Simulation summary

CaFe2O4-type calcium gallate, at a temperature of 600 K
functional: r2SCAN
κ_ph ∥ a: 3.5 W/mK
lattice thermal conductivity along the b axis: 5.3 W/mK
lattice part of the thermal conductivity along c: 3.4 W/mK

double perovskite LiSm2OsO6, at a temperature of 300 K
functional: r2SCAN
κ_ph ∥ a: 3.6 W/mK
lattice thermal conductivity along the b axis: 3.4 W/mK
lattice part of the thermal conductivity along c: 3.8 W/mK

rhombohedral Tb7MnI12 in R-3, at a temperature of 300 K
functional: r²SCAN+rVV10
κ_ph ∥ a: 0.68 W/mK
lattice thermal conductivity along the b axis: 0.68 W/mK
lattice part of the thermal conductivity along c: 0.61 W/mK

monoclinic barium aluminosilicate (BaAl2Si2O8) in C2/c, at a temperature of 600 K
functional: r2SCAN
lattice thermal conductivity κ_L: 1.5 W/mK
isotopically pure lattice thermal conductivity: 1.5 W/mK
lattice thermal conductivity κ_L for 100 nm grains: 1.5 W/mK
phonon thermal diffusivity: 0.61 mm²/s
C_V per unit volume: 2.52 MJ/(m³ K)
heat-capacity-weighted anharmonic phonon linewidth as a percentage of frequency: 5.5

rhombohedral RbTbSe2 in R-3m, at a temperature of 300 K
functional: r²SCAN+rVV10
κ_ph ∥ a: 3.9 W/mK
lattice thermal conductivity along the b axis: 3.9 W/mK
lattice part of the thermal conductivity along c: 2.3 W/mK

Lu3(SeO3)4F in P63, at 300 K
functional: r2SCAN
lattice thermal conductivity κ_L: 1.2 W/mK
isotopically pure lattice thermal conductivity: 1.2 W/mK
lattice thermal conductivity κ_L for 100 nm grains: 1.0 W/mK
phonon thermal diffusivity: 0.56 mm²/s
C_V per unit volume: 2.13 MJ/(m³ K)
heat-capacity-weighted anharmonic phonon linewidth as a percentage of frequency: 3.0

double perovskite La2CoPtO6, at a temperature of 300 K
functional: r²SCAN+U
κ_ph ∥ a: 4.9 W/mK
lattice thermal conductivity along the b axis: 4.1 W/mK
lattice part of the thermal conductivity along c: 4.8 W/mK

orthorhombic MgZrN2 in Pnma, at a temperature of 300 K
functional: r2SCAN
κ_ph ∥ a: 17 W/mK
lattice thermal conductivity along the b axis: 34 W/mK
lattice part of the thermal conductivity along c: 14 W/mK

monoclinic lanthanum orthoantimonate (LaSbO4) in C2/c, at a temperature of 600 K
functional: r2SCAN
lattice thermal conductivity κ_L: 3.6 W/mK
isotopically pure lattice thermal conductivity: 3.6 W/mK
lattice thermal conductivity κ_L for 100 nm grains: 2.9 W/mK
phonon thermal diffusivity: 1.3 mm²/s
C_V per unit volume: 2.76 MJ/(m³ K)
heat-capacity-weighted anharmonic phonon linewidth as a percentage of frequency: 3.7

monoclinic Ni2Ge3O8 in C2/m, at a temperature of 300 K
functional: r²SCAN+U
lattice thermal conductivity κ_L: 19 W/mK
isotopically pure lattice thermal conductivity: 19 W/mK
lattice thermal conductivity κ_L for 100 nm grains: 9.2 W/mK
phonon thermal diffusivity: 6.4 mm²/s
C_V per unit volume: 2.90 MJ/(m³ K)
heat-capacity-weighted anharmonic phonon linewidth as a percentage of frequency: 1.4

SrIn2S4 in Cccm, at 300 K
functional: r²SCAN+rVV10
lattice thermal conductivity κ_L: 2.7 W/mK
isotopically pure lattice thermal conductivity: 2.8 W/mK
lattice thermal conductivity κ_L for 100 nm grains: 1.8 W/mK
phonon thermal diffusivity: 1.8 mm²/s
C_V per unit volume: 1.49 MJ/(m³ K)
heat-capacity-weighted anharmonic phonon linewidth as a percentage of frequency: 2.4

trigonal selenium, at a temperature of 600 K
functional: r²SCAN+rVV10
κ_ph ∥ a: 0.49 W/mK
lattice thermal conductivity along the b axis: 0.49 W/mK
lattice part of the thermal conductivity along c: 2.4 W/mK